First-principles data

According to optB88-vdW, W3MoC4 in Imm2, No. 44 has a computed band gap of 0.00 eV.
At the HSE06 level, In2GaP3 in P3m1, No. 156 shows a computed band gap of 1.39 eV.
According to LDA, VIrSi in F-43m, No. 216 has a volume of 15.2 Å³/atom.
At the PBEsol level, HgZnTe2 in P3m1, No. 156 shows a volume of 31.2 Å³/atom.
According to PBEsol, Sc3C2F in P-3m1, No. 164 (remark: doubtful) has a hole mass (harmonic mean over directions) of 0.336 m_e.
According to HSEsol, Au2BiSbSe4 in Cc, No. 9 (in the Au2BiSbS4 lattice) has a computed band gap of 1.45 eV.
According to r2SCAN, a two-dimensional (2D) nanosheet of HfSeTe (isotropic in-plane strain of +6%) (remark: doubtful) has an electron affinity of 4.51 eV.
At the r2SCAN level, KNiTlF6 in Imma, No. 74 shows a computed gap between filled and empty bands at the mesh's k-points, which can be wider than the band gap (0 if under 0.1 eV) of 1.15 eV.
According to PBEsol, TaNbMo2 in P2/m, No. 10 (+1.2% [100] uniaxial strain) has a longest distance from Ta to its first shell of neighbours of 2.835 Å and a mean transverse strain of -0.461 %.
According to r2SCAN, GdY in R-3m (remark: not the ground state) has a density of states within about 0.2 eV of the Fermi level of 1.147 states/eV per atom, a mean Fermi velocity of 3.335 10⁵ m/s, a spin polarisation near the Fermi level of 37.89 % and a largest spin moment on one atom of 7.233 μB.
At the PBE level, HfTa2ZrSi4 in Pmm2, No. 25 (+2% equibiaxial strain in (001), other strain components zero) (remark: doubtful) shows an energy relative to the unstrained cell of 14.60 meV/atom.
At the PBEsol level, Ti2GaSeS2 in C2, No. 5 shows a formation energy of -0.91 eV/atom.
According to r2SCAN, CoAl2 in P-3m1, No. 164 (at 8 gigapascals) has a density of states within about 0.2 eV of the Fermi level of 0.439 states/eV per atom, a spin polarisation near the Fermi level of -19.07 % and a largest spin moment on one atom of 0.899 μB.
At the PBE level, RbPb2PBr2 in P-6m2, No. 187 (-1% biaxial strain parallel to (0001)) shows a strain normal to the (0001) plane of 0.636 %.
At the PBEsol level, spinel Y2CdS4 (+0.5% biaxial strain parallel to (001)) (remark: without LO-TO splitting) shows a highest zone-center phonon of 330 cm-1.
According to WC, CsGa7 in R-3m, No. 166 (+1% [0001] uniaxial strain) has a density of states within about 0.4 eV of the Fermi level of 0.203 states/eV per atom.